Calculated properties

SiC in P63mc, (0001) cleavage through a layer of interstitial H, 4H polytype, 6.1 H per nm² or 1 per 2 primitive cells of the plane, neutral cell, cut between atomic planes 1.89 Å apart, with Si outermost on one side and C on the other by r²SCAN => rigid decohesion energy at an opening of 2.2 Å 3.171 J/m^2
amorphous indium-zinc oxide (1:1 In:Zn), O atom (bonded to 4 In; 3.55 Å from the defect) at an O vacancy (charge 0; the missing O was bonded to 2 In and 2 Zn; nearest metals In at 1.7 Å, In at 2.0 Å, Zn at 2.1 Å, Zn at 2.5 Å and In at 3.6 Å) by LAK on r2SCAN geometries (remark: such values missed their lab check; a learned potential made the glass) => electric quadrupole coupling constant C_Q of the O-17 nucleus -2.84 MHz
gaseous ZnH, name: zinc monohydride by binary-encounter-Bethe (BEB) theory on G0W0 levels//ωB97X-D3(BJ) (remark: not checked against measurements) => electron-impact total ionization cross section (TICS) at 50 eV 4.01 Å², electron-impact total ionization cross section (TICS) at 70 eV 4.12 Å², electron-impact total ionization cross section (TICS) at 100 eV 4.00 Å², electron-impact total ionization cross section (TICS) at 200 eV 3.41 Å², electron-impact total ionization cross section (TICS) at 500 eV 2.31 Å², electron-impact total ionization cross section (TICS) at 1000 eV 1.54 Å²
gas-phase dissociative ionization e⁻ + Cr(CO)4(NMe3) → Cr(CO)4 + NMe3⁺ + 2 e⁻ by PBE0-D3(BJ)//ωB97X-D3(BJ) (remark: not checked against measurements) => thermochemical reaction threshold ΔE(0 K) 9.06 eV
pseudomorphic Si0.5Ge0.5 on Si(001), interstitial H (charge +1; at the interface; nearest its centre are H at 0.0 Å, Si at 1.6 Å and Ge at 1.7 Å) in a stack by PBEsol on HSE06 geometries (remark: atoms' shifts narrowly missed their lab check; one small model of the interface) => initial-state shift in the 2p binding energy of one silicon atom caused by the defect centered 1.6 Å away 0.68 eV, initial-state shift in the 2p binding energy of one germanium atom caused by the defect centered 3.1 Å away 0.34 eV, initial-state shift in the 2p binding energy of one germanium atom caused by the defect centered 3.2 Å away 0.35 eV
gas-phase ligand metathesis of dicarbonyl(cyclopentadienyl)ethylruthenium with BCl3 giving dicarbonylchloro(cyclopentadienyl)ruthenium and BCl2CH2CH3 by transition-state theory with Eckart tunneling on ωB97M-V//ωB97X-D3(BJ) (remark: not checked against measurements) => log10 k at 100 °C (high-pressure limit, k in cm³ molecule⁻¹ s⁻¹) -20.0, log10 k at 200 °C (high-pressure limit, k in cm³ molecule⁻¹ s⁻¹) -19.1, log10 k at 300 °C (high-pressure limit, k in cm³ molecule⁻¹ s⁻¹) -18.4, log10 k at 400 °C (high-pressure limit, k in cm³ molecule⁻¹ s⁻¹) -17.9
reaction Si2H6* → 2 SiH3* on Co/Si-terminated CoSi(100) precovered with 3.2 Me-amd per nm², 1.56 nm² cell, Me-amd: N,N'-dimethylacetamidinate by rev-vdW-DF2 (remark: not checked against measurements; it may split as it lands; the layer has a lower arrangement that the search missed) => ΔE of reaction with adsorbates at infinite separation -0.71 eV
m-HfO2, nitrogen–nitrogen complex (NO–NO), on the O site with 3 Hf neighbours at a mean 2.08 Å and the O site with 3 Hf neighbours at a mean 2.08 Å, net spin 1 μB at charge +1 and 0 μB at charge 0 by DD-r2SCAN (remark: it has rearranged away from the named sites; one charge is never the lowest (negative U); the host also self-traps holes; from an extrapolated curve; such barriers missed their lab check, and real ones can be far lower) => classical thermal barrier for hole capture from the 1D configuration-coordinate model, starting charge state 0 0.65 eV
amorphous indium gallium zinc oxide with an atomic ratio of In:Ga:Zn = 3:1:1, O atom (bonded to 3 In and 1 Ga; 2.77 Å from the defect) at an O vacancy with one H 3.6 Å away (charge -1; as H on metal; the missing O was bonded to 2 In and 1 Zn; the metals nearest to the vacant site are In at 1.6 Å, In at 2.1 Å, In at 2.2 Å, Zn at 2.6 Å and Zn at 3.1 Å) by HSE06 on r2SCAN geometries (remark: such values missed their lab check; a learned potential made the glass; it may ionize in a larger cell; metals trap two of the electrons, and in HSE06 such forms are almost never as stable as charge +1) => electric quadrupole coupling constant C_Q of the O-17 nucleus -2.11 MHz
[VF2(OH)2(H2O)2]⁻(aq), distorted octahedral, triplet by ωB97M-V/SMD//B3LYP-D4 with no outer waters => minimum V–F Wiberg bond order 0.43, max Wiberg BO for V–F bonds 0.44, V–OH Wiberg bond index (min) 0.62, largest V–O(hydroxo) Wiberg bond index 0.68, lowest V–OH2 Wiberg bond index 0.18, highest Wiberg bond index (WBI) between V and a coordinated water molecule 0.22
wurtzite GaN in P63mc, lithium–manganese complex (Li(i)–Mn(Ga)), in its lowest form at each charge by r²SCAN (remark: not checked against measurements) => relaxation volume ΔV_rel of the +1 charge state, Fermi energy at the valence band edge 6.4 Å³, charge-state +1 relaxation volume, Fermi level pinned to the conduction band edge 12.1 Å³, linear strain dependence of the formation energy under in-plane biaxial tension on (001), defect charge +1, Fermi level pinned at the valence band edge -147 meV/%, dE_f/dε for uniaxial stress ∥ [100] (ε > 0 in tension, q = +1, EF = E_VBM, min. over orientations) -88 meV/%, upper limit over orientations of the formation energy vs. tensile strain slope, uniaxial stress along [100], charge +1, Fermi energy at the valence band edge -20 meV/%
SiCl4 on Si-terminated CoSi2(111) with 5.4 Co atoms per nm² preadsorbed, 1.12 nm² cell by RPBE//rev-vdW-DF2 (remark: the same calculation in rev-vdW-DF2 missed its lab check on clean surfaces) => adsorption energy ΔE_ads (exothermic negative) 0.15 eV
HCl-modified a-InGaZnO4 (6.0 HCl per nm² added to the bare surface), recoil ejection of H2O from the surface, kick along the outward normal to the group H2O as a whole, which has 1 O-Ga bond to the surface and whose O lies 1.87 Å below the highest atom, 1.16 nm² cell at 0 K by PBEsol on r2SCAN geometries (remark: not checked against measurements; a learned potential made the glass) => frozen-fragment dissociation energy for loss of neutral H2O 2.69 eV
AlN(10-10) fully covered with Al–NH2 and N–H groups (one adsorbate per top-layer Al or N), band of the bend of NH bonded to three Al (4 modes per cell) at the reacting site before the step N-H* + HfCl4 → N-HfCl3* + HCl, 0.9 nm² cell by r2SCAN+rVV10 => lowest harmonic frequency in the band 942 cm⁻¹, ν̃_harm of the band's highest-wavenumber component 1007 cm⁻¹
sandwich of m-phase HfO2(010) between molybdenum (110) slabs (oxygen content raised by 5.6 atoms per nm²), Hf atom (bonded to 7 O at 1.98 to 2.31 Å; bonded to the added O; 2.7 Å into the monoclinic HfO2(010) from the electrode's outer plane) at interstitial O (1.5 Å outside the electrode's outer plane) in a stack by PBEsol ΔSCF on r2SCAN geometries (remark: atoms' shifts narrowly missed their lab check; one small model of the interface; a final state screened by an electron from the metal, up to 1 eV under the poorly screened one; the shift's zero is unsure by a few tenths of an eV; the frozen core made Hf's shifts 21% too large in test molecules) => hafnium 4f core-electron binding energy relative to its average between 3 and 5.5 Å from the metal in defect-free monoclinic HfO2(010) -0.65 eV, initial-state contribution to the Hf 4f core-level shift relative to the average line 3 to 5.5 Å from the metal in defect-free monoclinic HfO2(010) -0.38 eV, Hf 4f final-state shift relative to the mean line of defect-free monoclinic HfO2(010) between 3 and 5.5 Å from the metal -0.27 eV
tetragonal perovskite BaTiO3, silver-on-titanium substitution (AgTi) by HSE (remark: the perfect host is probably unstable at 0 K; less sure for a partly filled d or f shell; the host's gap is unsure) => transition level ε(-/2-) measured from the VBM 0.97 eV, transition level ε(-/2-) measured down from the CBM 2.37 eV, transition level ε(2-/3-) measured from the VBM 1.58 eV, transition level ε(2-/3-) measured down from the CBM 1.76 eV
β-phase Si3N4 (0001) surface with areal densities of 6.0 NH2/nm² and 6.0 NH/nm², band of the C-C stretch of CH3 bonded to C (mixed with the skeletal bend at C bonded to three C and Hf; one mode per cell) at the reacting site after the step N-H* + Hf(MeCp)2Me(OMe) → N-Hf(MeCp)2(OMe)* + CH4, 1.5 nm² cell by r2SCAN+rVV10 (remark: such values missed their lab check in r2SCAN+rVV10; the product may have lower forms) => harmonic normal-mode frequency 641 cm⁻¹, harmonic band position after H → D exchange 583 cm⁻¹
VN in P-6m2, palladium diffusion via vacancies, on N's site, paired with a vacancy of N by r²SCAN => q_Bader(Pd) at the transition state -0.85 e, local magnetic moment on Pd in the transition state 0.01 Bohr magnetons, V_rel (saddle point) 17.6 Å³, shortest Pd–V separation in the transition-state geometry 2.22 angstrom, shortest Pd–N separation in the transition-state geometry 2.63 angstrom
Si-I, selenium–indium complex (SeSi–InSi), net spin 0 μB at charge +1 and 1 μB at charge 0 by r²SCAN (remark: such values missed their lab check) => full width at half maximum of the emission band at 0 K for electron capture at charge +1 0.05 eV, full width at half maximum of the emission band at 0 K for hole capture at charge 0 0.07 eV
H diffusion along the Σ9 (114)[1-10] symmetric tilt grain boundary in bcc W by GGA-PBEsol (remark: the same calculation in r2SCAN missed its lab check) => Arrhenius activation energy for diffusion along [1-10], including any point-defect formation term 0.28 eV, Arrhenius activation energy for diffusion along [22-1], including any point-defect formation term 1.16 eV, activation energy in the easiest direction minus the bulk value 0.07 eV, effective boundary activation energy with segregation, Qgb + E_seg, minus the bulk activation energy (lowest-Q direction) -1.05 eV
amorphous indium gallium zinc oxide with an atomic ratio of In:Ga:Zn = 2:1:2, O atom (bonded to 3 In and 1 Zn; 3.77 Å from the defect) at interstitial H (charge +1; as a hydroxyl; nearest metals Zn at 2.5 Å, Zn at 2.6 Å, In at 2.8 Å, In at 2.8 Å and In at 3.2 Å) by LAK on r2SCAN geometries (remark: such values missed their lab check; a learned potential made the glass; includes a lasting rearrangement of the glass) => electric quadrupole coupling constant C_Q of the O-17 nucleus -2.50 MHz
bimolecular gas-phase abstraction step O + SiCl(CH3)3 → SiCl(CH2)(CH3)2 + OH by PW6B95-D3(BJ)//ωB97X-D3(BJ) => ΔHr(T = 298 K) -2.4 kJ mol⁻¹
α-AlF3 (01-12) surface with one additional AlF3 unit on it, ligand transfer F* + AlCl3 → Cl* + AlFCl2, which hands Cl to the added Al atom (originally bonded to 5 F), 1.92 nm² cell by ωB97M-V//r2SCAN+rVV10 (remark: r2SCAN+rVV10 missed its lab check on barriers; a higher saddle may lie on the way; a lower path may exist; a more strongly bound state lies off this path; the barrier may be largely the molecule's release from another site) => overall barrier including desorption (largest rise from any state to a later one) 2.52 eV
β-Ga2O3 in C2/m, Li on Ga's site next to S on O's site, charge -2, on the O site with 3 Ga at 1.84 to 1.94 Å and the Ga site with 4 O at 1.84 to 1.87 Å by r²SCAN (remark: such values missed their lab check) => initial-state O 1s core-level binding energy shift relative to the pristine crystal, averaged over 2 atoms at 2.3 Å from the defect center (lower value of 2 inequivalent site types at that distance) -2.04 eV, initial-state O 1s core-level binding energy shift relative to the pristine crystal for an atom 2.3 Å from the defect center (higher value of 2 inequivalent site types at that distance) -1.66 eV, initial-state O 1s core-level shift (CLS) in binding energy vs. pristine bulk, mean over 2 atoms 3.1 Å from the defect centre -0.81 eV, initial-state O 1s core-level binding energy shift relative to the pristine crystal, averaged over 2 atoms at 3.9 Å from the defect center (lower value of 2 inequivalent site types at that distance) -0.72 eV, initial-state O 1s core-level binding energy shift relative to the pristine crystal for an atom 3.9 Å from the defect center (higher value of 2 inequivalent site types at that distance) -0.66 eV